Simulation summary

compound, space group, theory, formation energy [eV/atom]
MnO6RuSr2, "I4/m, tetragonal", HSE06, -2.11
Li2MnNiO4, "P2, monoclinic", r²SCAN+U, -1.93